Computed values

| Formula | Symmetry | Theory | Result |
|---|---|---|---|
| tetragonal AlGa3Ir4La2 | #115 | r²SCAN | principal EFG component Vzz at the La site -0.27 ×10²¹ V/m²; asymmetry parameter of the electric field gradient at La 0.93; La quadrupolar coupling constant CQ (absolute value) 1.34 MHz; highest-frequency La NQR line 0.262 MHz |
| Na2TlHgF8 | P-1 | r²SCAN | principal EFG component Vzz at the Hg site -12.3 ×10²¹ V/m²; asymmetry parameter of the electric field gradient at Hg 0.71; Hg quadrupolar coupling constant CQ (absolute value) 115 MHz; highest-frequency Hg NQR line 62.3 MHz |
| monoclinic AuZn2Na3O6 | #12 | r²SCAN | principal EFG component Vzz at the Au site 1.64 ×10²¹ V/m²; asymmetry parameter of the electric field gradient at Au 0.53 |
| monoclinic AuAgSe4 | #13 | r²SCAN | principal EFG component Vzz at the Au site 24.3 ×10²¹ V/m²; asymmetry parameter of the electric field gradient at Au 0.23; Au quadrupolar coupling constant CQ (absolute value) 322 MHz; highest-frequency Au NQR line 162 MHz |
| tetragonal BaIrGeBi | #129 | r2SCAN+rVV10 | principal EFG component Vzz at the Ir site 7.14 ×10²¹ V/m²; asymmetry parameter of the electric field gradient at Ir 0.00 |
| orthorhombic PtBa5 | #51 | r²SCAN | principal EFG component Vzz at the Pt site 12.8 ×10²¹ V/m²; asymmetry parameter of the electric field gradient at Pt 0.44 |
| NdAuAs2 | Pnma | r²SCAN | principal EFG component Vzz at the Au site 11.2 ×10²¹ V/m²; asymmetry parameter of the electric field gradient at Au 0.00; Au quadrupolar coupling constant CQ (absolute value) 148 MHz; highest-frequency Au NQR line 74.2 MHz |
| trigonal Al6PtMg2 | #164 | r²SCAN | principal EFG component Vzz at the Pt site -13.1 ×10²¹ V/m²; asymmetry parameter of the electric field gradient at Pt 0.00 |